Simulation summary

## Al₂GaCu₅ in I4/mmm, #139
HSE06 results
calculated bandgap energy: 0.0 eV

## AuRbSe(100) slab in Cmcm, #63, 6.8 Å thick film
HISS results
calculated bandgap energy: 2.9 eV

## Sn₂HfS₃Se₃ in R3, #146, atomically thin sheet, 3 ML
HSEsol results
calculated bandgap energy: 0.8 eV

## InAu₂, thin film exposing the (101) face, ~9 Å thick, outermost In replaced by Cu
HSE06 results
calculated bandgap energy: 0.0 eV

## HfPt2S2Se4 in C2/m, sheet, 2 layers
HISS+SOC results
remark: doubtful: the cells may differ in a second way, such as a distortion that only some of them made, so their differences needn't come from the stated change
calculated bandgap energy: 1.8 eV

## AuNaC₂(110) slab in P4/mmm, #123, 13.1 Å thick film
LDA results
calculated bandgap energy: 1.0 eV

## Cu₃Si in P6₃/mmc, #194
HSEsol results
calculated bandgap energy: 0.0 eV

## InAlPAs in Pmn21
HSE06@PBE results
calculated bandgap energy: 2.0 eV

## Hg₃MgSeTe₃(11-20) slab in R3m, #160, 6.8 Å thick film
PBEsol results
calculated bandgap energy: 1.0 eV

## Al₈CuRh₂ in C2/m, #12
OFR2 results
calculated bandgap energy: 0.0 eV

## Cu₄Pt(001) slab in I4/m, #87, 5.5 Å thick film
r2SCAN+SOC results
calculated bandgap energy: 0.0 eV

## Al₂Cu₄Y(101) slab in I4/mmm, #139, 7.9 Å thick film
HISS results
calculated bandgap energy: 0.0 eV